InGaZnO₄ (IGZO) (P2/m, #10), silicon substituting for gallium complexed with the hydrogen interstitial, atomically ordered alloy by DFT-HSE06 (remark: shallow levels aren't counted) → only stable charge 2 e
NdZnAsO (P4/nmm, #129), (101)-oriented surface, outermost layer Nd, subsurface ZnO, from the bulk band edges by DFT-r2SCAN (remark: 4f levels left out) → electron affinity 1.77 eV
ScSiSe₃ (R-3, #148), arsenic substituting for selenium, at the defect's most favorable μ limit by r²SCAN+rVV10 with HSE06 band edges → formation energy with Fermi level at valence band top (charge +1) 1.01 eV, formation energy with Fermi level at valence band top (charge 0) 1.60 eV, formation energy with Fermi level at valence band top (charge -1) 2.67 eV
Cu₂CdSiTeS₃ (Cm, #8), (11-1)-oriented surface, outermost layer half a layer of Cd, subsurface S, from the bulk band edges by DFT-r2SCAN → ionization potential 5.10 eV
K₂VO₂F₃ (Pnma, #62), (100)-oriented surface, outermost layer half a layer of F, subsurface KF by DFT-r2SCAN → outer atoms move out from slab middle (F) -0.06 Å
RbTiO(PO₄) (rubidium titanyl phosphate) (Pna2₁, #33), nitrogen substituting for oxygen, 4a (0.11, 0.81, 0.53) by r²SCAN with HSE06 band edges → unpaired electrons (charge +3) 0.00, unpaired electrons (charge +2) 1, unpaired electrons (charge +1) 0.00, unpaired electrons (charge 0) 1, unpaired electrons (charge -1) 0.00
calcium metasilicate-walstromite, lanthanum substituting for calcium, Wyckoff 2i, x = 0.41, y = 0.77, z = 0.35, growth conditions giving the defect its lowest formation energy by r²SCAN with HSE06 band edges (remark: further charges may be stable) → formation energy with Fermi level in mid gap -0.69 eV
LiAg₂PS₄ (I-42m, #121), chlorine substituting for sulfur, at the defect's most favorable μ limit by r²SCAN with HSE06 band edges → formation energy with Fermi level at valence band top (charge +1) 0.58 eV, formation energy with Fermi level at valence band top (charge 0) 1.62 eV, formation energy with Fermi level at valence band top (charge -1) 2.87 eV
K₃Ta₂AsS₁₁ (Cc, #9), (010)-oriented surface, outermost layer S, subsurface 2 K, from the bulk band edges by DFT-r2SCAN → electron affinity 2.91 eV
MgS (magnesium sulfide), Schottky disorder (per vacancy pair), rock-salt by DFT-HSE06 (remark: not checked against measurements) → formation energy (far apart and fully charged) 3.83 eV
MoSi2-type Ti₂Pd (I4/mmm, #139) by DFT-r2SCAN → nearest neighbours (Ti–Pd) 2.73 Å
Ce2CoSi3 (P6/mmm), (20-21) surface, ending in CoSi3 over 4 Ce by DFT-r2SCAN → moment within spheres of topmost atoms (Co) 0.30 μB, moment within spheres of topmost atoms (Ce) 0.91 μB
wurtzite zinc selenide by r²SCAN with HSE06 band edges → p type limit above valence band -0.60 eV, n type limit below conduction band -0.08 eV
Tl₃BSe₃ (P2₁/m, #11), fluorine substituting for selenium, defect at 4f (0.25, 0.58, 0.17), synthesis conditions under which it forms most readily by r²SCAN+rVV10 with HSE06 band edges → formation energy with Fermi level at valence band top (charge +1) 0.25 eV, formation energy with Fermi level at valence band top (charge 0) 1.48 eV
ZnWN₂ (P6₃/mmc, #194), hydrogen interstitial, at the defect's most favorable μ limit by r²SCAN with HSE06 band edges → formation energy with Fermi level in mid gap 2.79 eV
ordered Hg₀.₄Cd₀.₄Zn₀.₂Te (I-4m2, #119), (1110)-oriented surface, outermost layer Hg₂Cd₂ZnTe₅, subsurface Hg₂Cd₂ZnTe₅, from the bulk band edges by r²SCAN+rVV10 → ionization potential 5.20 eV
LaYb₃S₆ (P2₁/m, #11), (001)-oriented surface, outermost layer S, subsurface Yb and S by r²SCAN+rVV10 → work function 5.65 eV
epsilon-tantalum nitride (P-62m, #189), dilute fluorine substituting for nitrogen by DFT-r2SCAN (remark: with a chemical potential of -2.33 eV for the replaced atom) → heat of solution from its element 0.08 eV
ErP (Fm-3m), (110) surface, ending in ErP over ErP by DFT-r2SCAN → surface energy 1.69 J/m²
Cu3Si (I4/mmm), (101) surface, ending in half a plane of Cu over Cu, Cu and Si by DFT-r2SCAN → work function 4.68 eV
Y₄N₂S₃ (Pnnm, #58), phosphorus substituting for sulfur, Wyckoff site 4g, x = 0.3, y = 0.8, z = 0 by r²SCAN with HSE06 band edges → transition level above valence band (+3/-1) 1.00 eV, transition level below conduction band (+3/-1) 1.13 eV
BaY4Si5O17 (P21/m), Zr on Y's site, site 4f at 0.35 0.66 0.02 by r²SCAN with HSE06 band edges → emission width at 300 K (hole capture at charge 0) 0.77 eV
K(H₂SO₄)(HSO₄) (P2₁/c, #14), (010)-oriented surface, outermost layer 2 O, subsurface half a layer of K and S by DFT-r2SCAN → filled surface states above valence top 0.17 eV, tensile surface stress averaged over directions 0.3 N/m
CuC2S2O6F6 (P-1), (100) surface, ending in CS over OF by r²SCAN+rVV10 → outer atoms move out from slab middle (S) -0.01 Å, outer atoms move out from slab middle (C) -0.74 Å